Computed values

gas-phase ligand exchange Mo((CH3)3CN)2(N(CH3)2)2 + SiH(CH3)3 → MoH((CH3)3CN)2(N(CH3)2) + Si(CH3)3(N(CH3)2)
functional: ωB97X-D3(BJ)
reaction entropy at 298 K and 1 bar: 8.3 J/(mol K)
zero-point contribution to the reaction enthalpy: 1.1 kJ/mol

reaction of W(CH3)4(NH2)2 with NH3 to form W(CH3)3(NH2)3 and CH4 in the gas phase
functional: ωB97X-D3(BJ)
reaction entropy at 298 K and 1 bar: -12.0 J/(mol K)
zero-point contribution to the reaction enthalpy: 1.7 kJ/mol

vapor-phase oxidative addition (OA) step Pt(CH3)2(CO)2 + GeH4 → PtH(GeH3)(CH3)2(CO)2
functional: ωB97X-D3(BJ)
reaction entropy at 298 K and 1 bar: -141.8 J/(mol K)
zero-point contribution to the reaction enthalpy: 8.1 kJ/mol

gas-phase reaction Cu(acac)2 + SiCl4 → Cu(acac)Cl + SiCl3OC(CH3)(CHC(CH3)(O)), acac: acetylacetonate
functional: ωB97X-D3(BJ)
reaction entropy at 298 K and 1 bar: 29.5 J/(mol K)
zero-point contribution to the reaction enthalpy: 1.2 kJ/mol

gas-phase abstraction reaction between Rh(Me-amd)(CO)2 and fluorine atoms producing Rh(CH3NC(CH3)NCH2)(CO)2 plus HF, Me-amd: N,N'-dimethylacetamidinate
functional: ωB97X-D3(BJ)
reaction entropy at 298 K and 1 bar: 8.7 J/(mol K)
zero-point contribution to the reaction enthalpy: -8.1 kJ/mol

the gas-phase reaction TiI4 + NH3 → TiI3(NH2) + HI
functional: PBE0-D3(BJ)
remark: not checked against measurements
reaction entropy at 298 K and 1 bar: 32 J/(mol K)

gas-phase oxidative addition Ru(cymene) + HBr → RuH(cymene)Br, cymene: p-cymene
functional: ωB97X-D3(BJ) (ωB97X-V for some structures)
reaction entropy at 298 K and 1 bar: -161.0 J/(mol K)
zero-point contribution to the reaction enthalpy: 14.5 kJ/mol

reaction of SiH2IOH with H2O to form SiH2(OH)2 and HI in the gas phase
functional: ωB97X-D3(BJ)
reaction entropy at 298 K and 1 bar: -14.7 J/(mol K)
zero-point contribution to the reaction enthalpy: -6.4 kJ/mol

CuH(acac)(CH3) formation from Cu(acac) and CH4 via gas-phase oxidative addition, acac: acetylacetonate
functional: ωB97X-D3(BJ)
remark: a species has a lower, rearranged form; a species is a high-lying triplet, not what would really form
reaction entropy at 298 K and 1 bar: -93.0 J/(mol K)
zero-point contribution to the reaction enthalpy: -14.2 kJ/mol

gas-phase abstraction Cu(hfac)(vtms) + OH → Cu(Si(CH2)(CH3)2(CHCH2))(hfac) + H2O, hfac: hexafluoroacetylacetonate, vtms: vinyltrimethylsilane, SiC5H12
functional: ωB97X-D3(BJ)
reaction entropy at 298 K and 1 bar: 11.8 J/(mol K)
zero-point contribution to the reaction enthalpy: 0.7 kJ/mol